First-principles data

HSE06 hybrid DFT predicts that a Pb-for-Mo substitution in scheelite-type barium molybdate in #88 (substitution level 1/4) has a theoretical HOMO-LUMO gap of 2.731 eV, a total spin moment per cell of 2 μB and a largest single-site spin moment (m_max) of 0.903 μB.
PBEsol+DMFT predicts that Cr substituting for Mo (6-fold site) in HfMoCN in P31m (11.1% Cr) has a largest paramagnetic-state d-shell local moment at long times of 0.369 μB and a maximum instantaneous local moment of a d shell of 1.939 μB.
PET-OMat-S (machine-learned potential) predicts that orthorhombic Ni6PtPd5Fe2Mn2 in #69 has an incompressibility of 166 GPa.
DFT (PBEsol) predicts that orthorhombic intermetallic Nb3MoRu in #63 has an incompressibility of 234 GPa.
optB86b-vdW predicts that a Ta-for-Ti substitution in tetragonal Ti2SiAs3 in #115 (substitution level 1/8) (remark: doubtful: it includes the strain energy of another functional's geometry) has an energy of substitution of 0.7 eV.
r2SCAN meta-GGA gives a (0 1 0)-oriented surface of orthorhombic intermetallic Ag2CuZn3 in #65 (film thickness 19.0 Å) a D(E) averaged from about 0.2 eV below to about 0.2 eV above E_F of 0.252 states/eV per atom.
HSE03 gives neutral antisite Hg on the Ca sublattice in hexagonal intermetallic CaHg2 in #191 (simulation box of 36 atoms) a D(E) averaged from about 0.4 eV below to about 0.4 eV above E_F of 0.421 states/eV per atom.
DFT (PBEsol) predicts that monoclinic HgZnCd4Se5Te in #8 has a cell volume per atom of 28 A^3/atom.
rMS-RPBEl gives Ni3GeTe2 in P63/mmc (remark: doubtful: it includes the strain energy of another functional's geometry) a ΔH_f of -0.3 eV/atom.
r2SCAN meta-GGA predicts that orthorhombic Al2BP3 in #44 has a cell volume per atom of 17 A^3/atom.
r2SCAN meta-GGA predicts that Sc5Pd4Au in P4/mmm has a unit-cell parameter a of 3.287 angstrom and a c lattice constant of 16.84 angstrom.
HSE06 hybrid DFT predicts that a Pa-for-U substitution in rhombohedral barium uranium silver sulfide (Ba3UAgS6) in #167 (substitution level 1/4) has an energy of substitution of -0.3 eV.
SCAN+rVV10 predicts that a C-for-N substitution in tetragonal calcium tin nitride (CaSnN2) in #122 (substitution level 1/16) has a total spin moment per cell of 1 μB and a largest single-site spin moment (m_max) of 0.367 μB.
DFT (PBEsol) gives a (1 0 0)-oriented surface of tetragonal yttrium indium telluride (Y5InTe4) in #87 (film thickness 9.6 Å) a D(E) averaged from about 0.2 eV below to about 0.2 eV above E_F of 0.520 states/eV per atom.
MACE-MPA-0 (machine-learned potential) gives Sn5PbSe8 in C2/m (remark: doubtful: it includes the strain energy of another functional's geometry) a ΔH_f of -0.4 eV/atom.
mBEEF gives Fe substituting for Al in Nb2AlC MAX phase in P63/mmc (12.5% Fe) a D(E) averaged from about 0.4 eV below to about 0.4 eV above E_F of 0.390 states/eV per atom, a spin polarisation of the electronic states near the Fermi level of -0.04 % and a largest single-site spin moment (m_max) of 3.085 μB.